DFT results

| crystal | symmetry | case | theory | remark | result |
|---|---|---|---|---|---|
| C6H8N2O2 | P21/c | +1.2% biaxial strain in the (001) plane | RS-DDH | - | calculated Eg (direct) 4.579 eV |
| hexagonal perovskite barium nickelate | - | - | PBEsol | - | formation enthalpy -1.78 eV per atom |
| rhombohedral AuSbO2 | R-3m, no. 166 | (0001)-plane biaxial strain: -1% | MS1 | - | volume per atom 17.2 Å³ per atom |
| tetragonal Ni8Ag | I4/mmm, no. 139 | - | LDA | - | net magnetic moment μ 0.51 Bohr magnetons per atom |
| tetragonal YCr2Si2 | I4/mmm, no. 139 | - | HSE06 | - | net magnetic moment μ 0.00 Bohr magnetons per atom |
| hexagonal Mo4AlRuN2 | P-6m2, no. 187 | - | r2SCAN | - | volume per atom 12.6 Å³ per atom |
| cubic triiron silicide | Fm-3m, no. 225 | [001] axis strained by +2.4%, remaining dimensions unchanged | PET-OMat-S (machine-learned potential) | - | strain energy 4.539 meV atom⁻¹; uniaxial stress (tension positive) 5.423 GPa |
| Eu3Bi2 | R-3c | - | PBEsol | without LO-TO splitting | maximum zone-center phonon frequency (no LO-TO splitting) 115 1/cm |
| rhombohedral Ga4Si3GeO14 | R-3m, no. 166 | - | HSE06 | - | formation enthalpy -2.14 eV per atom |
| monoclinic Sc2CuC2 | C2/m, no. 12 | - | PET-OMat-S (machine-learned potential) | doubtful: it relaxed to a cell whose proportions differ from the given one's by over 8% | volume per atom 13.5 Å³ per atom |
| NbCrN | P4/nmm | -0.8% biaxial strain in the (100) plane | SOGGA | - | calculated band-gap energy 0.00 eV |
| HfZr2Pt2NiAl3 | Amm2 | - | OFR2 | - | DOS near EF (about ±0.4 eV) 0.408 states/eV per atom |
| trigonal IrCo4Ni | P3m1, no. 156 | - | MACE-MPA-0 (machine-learned potential) | - | formation enthalpy 0.06 eV per atom |
| cubic Na6PO5Br | F-43m, no. 216 | - | MACE-MPA-0 (machine-learned potential) | - | isotropic aggregate VP 5.213 km/s; polycrystalline transverse sound velocity 2.703 km/s; θD^el 353.2 K |
| trigonal ordered PtS1.5Te0.5 | P3m1, no. 156 | - | r2SCAN+D3(BJ) | - | stiffness matrix element C33 25.52 GPa; stiffness matrix element C44 25.25 GPa; Hill-averaged Poisson ratio 0.223 |
| Pb2ZrO4 | I4/mmm | on the lattice of Ba2ZrO4 | DSH | - | calculated band-gap energy 3.04 eV |
| orthorhombic Fe6Mn5Ni | Immm, no. 71 | in the Fe6Pt5Ni lattice | r2SCAN | doubtful: the run may have ended in a false, metastable or unconverged electronic or spin state | net magnetic moment μ 3.04 Bohr magnetons per atom |
| monoclinic InAg2Sn4 | C2/m, no. 12 | - | PBEsol | - | bulk modulus 60 GPa |
| monoclinic ZnWSe4 | P2/c, no. 13 | - | PET-OMAD-S (machine-learned potential) | without LO-TO splitting | maximum zone-center phonon frequency (no LO-TO splitting) 265 1/cm |
| trigonal Zr2CuAsP | P3m1, no. 156 | P = 7.5 GPa | AM05 | doubtful: the cell may not be fully relaxed | DOS near EF (about ±0.2 eV) 0.514 states/eV per atom |
| triclinic C18H4F4N4S4 | P-1, no. 2 | P = 3 GPa | HSE06+D3 | - | calculated band-gap energy 1.65 eV |
| Ti2Co4InAl | P4/mmm | - | PBEsol | - | formation enthalpy -0.39 eV per atom |
| orthorhombic NbW3S4Se4 | Imm2, no. 44 | - | HSEsol | - | calculated band-gap energy 0.00 eV |
| tetragonal HfIrSi5 | P4/mmm, no. 123 | in the HfIrGa5 lattice | optB88-vdW | - | DOS near EF (about ±0.2 eV) 0.666 states/eV per atom |
| rhombohedral Cm3CdO4 | R-3m, no. 166 | - | r2SCAN | doubtful | DOS near EF (about ±0.4 eV) 0.366 states/eV per atom |
| CaCuBi | F-43m | - | PET-OMat-S (machine-learned potential) | - | bulk modulus 51 GPa |
| Fe5Si7 | I4mm | -3% biaxial strain in the (001) plane, other dimensions held | TASK | - | net magnetic moment μ 0.43 Bohr magnetons per atom |
| monoclinic Ba6SSe3Te2 | C2/m, no. 12 | - | PBE0 | - | calculated Eg (direct) 3.257 eV |
| Ba2ZnWO6 | Fm-3m | - | vdW-DF3-opt2 | - | Hill-averaged Poisson ratio 0.310; isotropic aggregate VP 5.368 km/s; polycrystalline transverse sound velocity 2.817 km/s; θD^el 393.8 K |
| trigonal MgSnH6 | P312, no. 149 | - | r2SCAN | - | bulk modulus 35 GPa |
| orthorhombic CaLaNi2Si4 | Amm2, no. 38 | - | N12 | - | volume per atom 16.6 Å³ per atom |
| tetragonal FeIr2Rh | I-4m2, no. 119 | - | PBEsol | - | net magnetic moment μ 0.68 Bohr magnetons per atom |